formula & case & method & remark & result \\
\hline
H_O in a-InZnO (In:Zn = 1:5) & mean over sites, Fermi level at the conduction band minimum, against ½O2 and ½H2 & r2SCAN & a learned potential made the glass; not checked against measurements; some of its traps are shallow in r2SCAN, and may ionise in a larger cell & formation energy in charge state -1 4.86 eV \\
ZrO$_{2}$ (polar orthorhombic, Pca2_1) with Ce on 12.5% of cation sites, dopants filling adjacent cation planes in turn, the planes perpendicular to the orthorhombic c axis of the polar phase & stress-free, Zr28Ce4O64 cell, uniform polarization reversal through the tetragonal structure & LDA & the same calculation in r2SCAN+rVV10 missed its lab check; real films switch at far lower fields & forward intrinsic coercive field (maximum-slope estimate from the switching path) 7.6 MV/cm; intrinsic coercive field from max. dE/dP along the path, backward switching 7.5 MV/cm \\